Ga2TeSSe (space group Cc) by WC (remark: doubtful: the cell and its end members may not have kept one structure) => mixing enthalpy with respect to I41md Ga2S2Se and I41md Ga2Te2Se -6.685 meV/atom